formula	space group	theory	result
rhombohedral BaYNb<sub>6</sub>Cl<sub>18</sub>	#146	r²SCAN	magnetic moment 0.04 μB/atom
monoclinic CuAu<sub>2</sub>Zn<sub>6</sub>	#12	r²SCAN	bulk modulus B 122 GPa
tetragonal Fe<sub>5</sub>Co	#123	r²SCAN	3d-projected local density of states at the Fermi level per eV per iron atom 0.52; 3d-projected local density of states at the Fermi level per eV per cobalt atom 0.17
TlScS2	P63/mmc	r²SCAN	bulk modulus B 56 GPa
Sr2EuV2O8	R-3m	r²SCAN	on-site magnetic moment m_Eu 6.70 Bohr magnetons; on-site magnetic moment m_V 0.06 Bohr magnetons
hexagonal Hf<sub>4</sub>N<sub>3</sub>S	#194	r²SCAN	real dielectric function ε<sub>1</sub>(633 nm) -11; imaginary permittivity ε″ at 633 nm 25
monoclinic SrFeTeO<sub>6</sub>	#5	r2SCAN+U	mean Bader effective charge Q<sub>B</sub> of Sr 1.72 e; mean Bader effective charge Q<sub>B</sub> of Fe 1.98 e; mean Bader effective charge Q<sub>B</sub> of Te 3.42 e; mean Bader effective charge Q<sub>B</sub> of O -1.19 e
Rh8Zn	I4/mmm	r²SCAN	slope of ln(magnetic moment) vs. ln(volume) 4.16; K 245 GPa
monoclinic La<sub>8</sub>CuAl<sub>2</sub>	#12	r²SCAN	Al 3p PDOS per atom integrated over occupied states 2.1; barycentre of the filled part of the Al 3p band referenced to the Fermi energy -1.39 eV
hexagonal lithium phosphide	-	HSE	computed band gap 1.30 eV
Cr5Se8	C2/m	r²SCAN	bulk modulus B 58 GPa
Ca2MgBiSb	Cmc21	r2SCAN+rVV10 shifted to the HSE06 gap	real part of the refractive index for E ∥ a at 589 nm 4.08; b-axis refractive index at 589 nm 4.27; n (E ∥ c, λ = 589 nm) 3.94
orthorhombic Ag<sub>3</sub>AuZn<sub>3</sub>	#65	r²SCAN	d<sub>NN</sub>(Au–Zn) 2.61 Å; d<sub>NN</sub>(Ag–Zn) 2.64 Å; shortest Ag–Ag bond length 2.81 Å
tetragonal Y<sub>2</sub>Au<sub>4</sub>Zn<sub>3</sub>In	#115	r²SCAN	In 5s PDOS per atom integrated over occupied states 1.4; barycentre of the filled part of the In 5s band referenced to the Fermi energy -5.98 eV; In 5p PDOS per atom integrated over occupied states 2.8; barycentre of the filled part of the In 5p band referenced to the Fermi energy -3.26 eV
monoclinic Ba<sub>4</sub>PdBi	#15	r²SCAN	plasma frequency 1.35 eV; r.m.s. Fermi speed 2.26 ×10⁵ m/s; figure of merit ρ<sub>0λ</sub> 65.3 ×10⁻¹⁶ Ω m²; minimum unscreened plasma frequency 1.09 eV; highest plasma frequency ω<sub>p</sub> in any direction 1.50 eV; best-axis ρλ 52.7 ×10⁻¹⁶ Ω m²
triclinic C<sub>16</sub>H<sub>15</sub>AgClN<sub>3</sub>	#2	r2SCAN+rVV10	zz component of the Ag electric-field-gradient tensor in its principal axis system -27.1 ×10²¹ V/m²; electric field gradient asymmetry η at the silver nucleus 0.20; zz component of the Cl electric-field-gradient tensor in its principal axis system 10.7 ×10²¹ V/m²; electric field gradient asymmetry η at the chlorine nucleus 0.09; modulus of the chlorine nuclear quadrupole coupling e²Qq/h 21.1 MHz; highest Cl NQR frequency 10.6 MHz